Simulation summary

We ran PBEsol on HSE06 geometries on a vacancy–aluminum defect pair (V_N–Al_Si) in β-silicon nitride (charge -1, spin 1/2, on the N site with 3 Si at a mean 1.73 Å, about Cs symmetry, nucleus: N with 2 Si at 1.70 Å and 1 Al at 1.89 Å, 2.98 Å from the atom with the most spin) and found that its isotropic ¹⁴N hyperfine coupling a is 9.89 MHz, its axial ¹⁴N hyperfine coupling b (A∥ = a + 2b) is 1.16 MHz, its quadrupole coupling eQVzz/h of ¹⁴N is -1.88 MHz and its net spin on the atom (in its Voronoi cell) is 0.028 electrons.

When a vacancy of Ga next to interstitial F in wurtzite GaN [P63mc] (charge +1, spin 3/2, about C3v symmetry, nucleus: N with 4 Ga at 1.94 to 1.96 Å, 2.95 Å from the atom with the most spin, mean of 6 alike) is calculated with DD-PBE0 on HSE06 geometries (remark: a state with opposed spins is lower; the ground state is unsure), the isotropic ¹⁴N hyperfine coupling a is 1.52 MHz, the axial ¹⁴N hyperfine coupling b (A∥ = a + 2b) is 0.73 MHz, the quadrupole coupling eQVzz/h of ¹⁴N is 0.08 MHz and the net spin on the atom (in its Voronoi cell) is 0.038 electrons.